Simulation summary

We ran r2SCAN+U+rVV10 on Fr3VBr6 (R-3c) and found that its nearest-neighbour bond length d(V–Br) is 2.57 angstrom and its nearest-neighbour bond length d(Fr–Br) is 3.65 angstrom.
We ran r2SCAN+rVV10 on RbSb2 (C2/m) and found that its pressure derivative of the band gap is 39.3 meV/GPa, its calculated ∂Eg/∂(ln V) is -0.71 eV, its calculated logarithmic volume derivative of the minimum direct bandgap is -0.11 eV and its bulk modulus B is 18.1 GPa.
When Sr2Ag2Au4Al (I4/mmm) is calculated with DFT (r2SCAN), the C_abs/V of a small sphere in water (400–700 nm) is 22 μm²/μm³ and the C_abs/V of a small sphere in water (700–1350 nm) is 4.9 μm²/μm³.
When KPaGeO5 (C2/c) is calculated with DFT (r2SCAN), the energy above the convex hull is 14 meV per atom, the cohesive energy (E_coh) is 5.96 eV per atom, the density is 5.39 g/cm³ and the DFT+SOC formation energy is -2.814 eV per atom.